{"compound": "In5Te2SeS2", "space_group": "R-3m", "system": "(11-20) surface, 4.1 Å film", "method": "r²SCAN", "mean nearest-neighbor separation [angstrom]": 2.708, "film thickness t from the outermost nuclear positions [angstrom]": 3.005, "minimum nearest-neighbour distance [angstrom]": 2.521}
{"compound": "HgZn2S3(010) surface", "space_group": "Fdd2", "system": "5.9 Å thick layer", "method": "r²SCAN", "mean nearest-neighbor separation [angstrom]": 2.298, "film thickness t from the outermost nuclear positions [angstrom]": 4.051, "minimum nearest-neighbour distance [angstrom]": 2.249}
{"compound": "Co2N(100) surface", "space_group": "Pnnm", "system": "6.3 Å thick layer", "method": "PBEsol", "mean nearest-neighbor separation [angstrom]": 1.832, "film thickness t from the outermost nuclear positions [angstrom]": 5.179, "minimum nearest-neighbour distance [angstrom]": 1.775}
{"compound": "Rb2Ni3S4", "space_group": "Fmmm", "system": "(110) surface, 5.0 Å film", "method": "r²SCAN", "mean nearest-neighbor separation [angstrom]": 2.376, "film thickness t from the outermost nuclear positions [angstrom]": 5.238, "minimum nearest-neighbour distance [angstrom]": 2.046}
{"compound": "YbFe2Ge2", "space_group": "I4/mmm", "system": "(100) surface, 3.9 Å film", "method": "PBEsol", "mean nearest-neighbor separation [angstrom]": 2.468, "film thickness t from the outermost nuclear positions [angstrom]": 2.680, "minimum nearest-neighbour distance [angstrom]": 2.367}
{"compound": "Mg4Sc3Ag", "space_group": "P4/mmm", "system": "(110) surface, 4.9 Å film", "method": "r²SCAN", "mean nearest-neighbor separation [angstrom]": 2.945, "film thickness t from the outermost nuclear positions [angstrom]": 3.418, "minimum nearest-neighbour distance [angstrom]": 2.796}
{"compound": "HfPd2Au", "space_group": "P4/mmm", "system": "(110) surface, 9.7 Å film", "method": "r²SCAN", "mean nearest-neighbor separation [angstrom]": 2.718, "film thickness t from the outermost nuclear positions [angstrom]": 7.668, "minimum nearest-neighbour distance [angstrom]": 2.671}
{"compound": "Mg4In3(0001) surface", "space_group": "P63/m", "system": "10.6 Å thick layer", "method": "r²SCAN", "mean nearest-neighbor separation [angstrom]": 3.050, "film thickness t from the outermost nuclear positions [angstrom]": 7.929, "minimum nearest-neighbour distance [angstrom]": 3.028}
{"compound": "TiPd2Au4(100) surface", "space_group": "C2/m", "system": "9.0 Å thick layer", "method": "r²SCAN", "mean nearest-neighbor separation [angstrom]": 2.749, "film thickness t from the outermost nuclear positions [angstrom]": 8.231, "minimum nearest-neighbour distance [angstrom]": 2.700}
{"compound": "CaO2", "system": "thin (001)-oriented layer, about 14 Å thick, with magnesium in place of the outermost calcium", "method": "PBEsol", "mean nearest-neighbor separation [angstrom]": 1.751, "vertical distance between the top and bottom atoms [angstrom]": 11.22, "dNN between a substituted site and the rest of the film [angstrom]": 2.094}
{"compound": "Zr4FeCu3(110) surface", "space_group": "P4/mmm", "system": "6.8 Å thick layer", "method": "PBEsol", "mean nearest-neighbor separation [angstrom]": 2.662, "film thickness t from the outermost nuclear positions [angstrom]": 4.593, "minimum nearest-neighbour distance [angstrom]": 2.515}
{"compound": "ordered Cs0.75Na0.25Te(010) surface", "space_group": "Immm", "system": "16.1 Å thick layer", "method": "r²SCAN", "mean nearest-neighbor separation [angstrom]": 3.221, "film thickness t from the outermost nuclear positions [angstrom]": 15.86, "minimum nearest-neighbour distance [angstrom]": 2.757}
{"compound": "AlN", "space_group": "P42/mnm", "system": "(110) surface, 9.4 Å film", "method": "HSE06", "mean nearest-neighbor separation [angstrom]": 1.809, "film thickness t from the outermost nuclear positions [angstrom]": 7.173, "minimum nearest-neighbour distance [angstrom]": 1.727}
{"compound": "CuBr2", "space_group": "C2/m", "system": "ultrathin sheet, 3L", "method": "rev-vdW-DF2", "mean nearest-neighbor separation [angstrom]": 2.419, "vertical distance between the top and bottom atoms [angstrom]": 14.95, "average interlayer spacing [angstrom]": 5.988}
{"compound": "Au5Cu4Ga2(001) surface", "space_group": "C2/m", "system": "9.6 Å thick layer", "method": "r²SCAN", "mean nearest-neighbor separation [angstrom]": 2.583, "film thickness t from the outermost nuclear positions [angstrom]": 8.024, "minimum nearest-neighbour distance [angstrom]": 2.547}
{"compound": "Pt8PdAl2(001) surface", "space_group": "C2/m", "system": "11.9 Å thick layer", "method": "r²SCAN", "mean nearest-neighbor separation [angstrom]": 2.604, "film thickness t from the outermost nuclear positions [angstrom]": 11.17, "minimum nearest-neighbour distance [angstrom]": 2.505}
{"compound": "Ti3Ru2(101) surface", "space_group": "P4/mmm", "system": "11.9 Å thick layer", "method": "r²SCAN", "mean nearest-neighbor separation [angstrom]": 2.575, "film thickness t from the outermost nuclear positions [angstrom]": 11.23, "minimum nearest-neighbour distance [angstrom]": 2.375}
{"compound": "AuPd2InSn2", "system": "thin (10-10)-oriented layer, thickness t ≈ 12 Å (ordered-cell indices), Bi substitution at the outermost Sn sites", "method": "PBEsol", "mean nearest-neighbor separation [angstrom]": 2.724, "vertical distance between the top and bottom atoms [angstrom]": 10.50, "dNN between a substituted site and the rest of the film [angstrom]": 2.928}
{"compound": "YScCu(110) surface", "space_group": "I4mm", "system": "9.4 Å thick layer", "method": "r²SCAN", "mean nearest-neighbor separation [angstrom]": 2.689, "film thickness t from the outermost nuclear positions [angstrom]": 7.286, "minimum nearest-neighbour distance [angstrom]": 2.578}
{"compound": "KTlCl4", "space_group": "I41/a", "system": "(101) surface, 12.6 Å film", "method": "HSE06", "mean nearest-neighbor separation [angstrom]": 2.561, "film thickness t from the outermost nuclear positions [angstrom]": 11.72, "minimum nearest-neighbour distance [angstrom]": 2.421}
{"compound": "NiCuAl3(11-20) surface", "space_group": "R3m", "system": "5.5 Å thick layer", "method": "r²SCAN", "mean nearest-neighbor separation [angstrom]": 2.414, "film thickness t from the outermost nuclear positions [angstrom]": 4.262, "minimum nearest-neighbour distance [angstrom]": 2.327}
{"compound": "Ni3B", "space_group": "I-4", "system": "(100) surface, 8.3 Å film", "method": "r²SCAN", "mean nearest-neighbor separation [angstrom]": 2.006, "film thickness t from the outermost nuclear positions [angstrom]": 7.607, "minimum nearest-neighbour distance [angstrom]": 1.939}
{"compound": "MnFe7(100) surface", "space_group": "Cmmm", "system": "6.9 Å thick layer", "method": "PBEsol", "remark": "doubtful", "mean nearest-neighbor separation [angstrom]": 2.394, "film thickness t from the outermost nuclear positions [angstrom]": 5.971, "minimum nearest-neighbour distance [angstrom]": 2.356}
{"compound": "MgRuAs", "space_group": "P-62m", "system": "(10-10) surface, 5.8 Å film", "method": "r²SCAN", "mean nearest-neighbor separation [angstrom]": 2.526, "film thickness t from the outermost nuclear positions [angstrom]": 4.492, "minimum nearest-neighbour distance [angstrom]": 2.434}
{"compound": "ordered YTe0.5Se0.5(110) surface", "space_group": "P4mm", "system": "8.7 Å thick layer", "method": "PBEsol", "mean nearest-neighbor separation [angstrom]": 2.840, "film thickness t from the outermost nuclear positions [angstrom]": 6.617, "minimum nearest-neighbour distance [angstrom]": 2.664}
{"compound": "TiW2Mn(110) surface", "space_group": "F-43m", "system": "8.6 Å thick layer", "method": "PBEsol", "mean nearest-neighbor separation [angstrom]": 2.565, "film thickness t from the outermost nuclear positions [angstrom]": 6.597, "minimum nearest-neighbour distance [angstrom]": 2.505}
{"compound": "CoPdNi2(11-20) surface", "space_group": "R3m", "system": "6.4 Å thick layer", "method": "PBEsol", "mean nearest-neighbor separation [angstrom]": 2.395, "film thickness t from the outermost nuclear positions [angstrom]": 5.429, "minimum nearest-neighbour distance [angstrom]": 2.316}
{"compound": "high-temperature BaSiO3(001) surface", "system": "12.4 Å thick layer", "method": "HSE06", "mean nearest-neighbor separation [angstrom]": 1.818, "film thickness t from the outermost nuclear positions [angstrom]": 10.29, "minimum nearest-neighbour distance [angstrom]": 1.587}
{"compound": "MgHf4N5", "system": "thin (001)-oriented layer, ~9 Å slab cut parallel to {100} of the cubic parent structure, with Ca occupying the outermost Mg sites", "method": "PBEsol", "mean nearest-neighbor separation [angstrom]": 2.145, "vertical distance between the top and bottom atoms [angstrom]": 7.338, "dNN between a substituted site and the rest of the film [angstrom]": 2.344}
{"compound": "Ti3Ni", "system": "thin (001)-oriented layer, about 8 Å thick, with platinum in place of the outermost nickel", "method": "PBEsol", "mean nearest-neighbor separation [angstrom]": 2.539, "vertical distance between the top and bottom atoms [angstrom]": 6.218, "dNN between a substituted site and the rest of the film [angstrom]": 2.513}
{"compound": "CoCu4(10-11) surface", "space_group": "R-3m", "system": "8.6 Å thick layer", "method": "r²SCAN", "mean nearest-neighbor separation [angstrom]": 2.451, "film thickness t from the outermost nuclear positions [angstrom]": 8.008, "minimum nearest-neighbour distance [angstrom]": 2.393}
{"compound": "RbScO2", "system": "thin (110)-oriented layer, thickness t ≈ 10 Å (ordered-cell indices), K substitution at the outermost Rb sites", "method": "PBEsol", "mean nearest-neighbor separation [angstrom]": 2.117, "vertical distance between the top and bottom atoms [angstrom]": 8.889, "dNN between a substituted site and the rest of the film [angstrom]": 2.590}